DFT results

Compound & Symmetry & Functional & Calculated band gap [eV] \\
\hline
ScGaO$_{3}$ & No. 148 & DFT-PBEsol & 4.33 \\
K$_{3}$Gd$_{3}$O$_{5}$NH & No. 12 & DFT-HSE06 & 4.11 \\
Nb$_{6}$Hg$_{2}$Zn & No. 139 & r2SCAN+rVV10 & 0.00 \\
Sc$_{3}$ZrN$_{4}$ & No. 65 & DFT-r2SCAN & 0.00 \\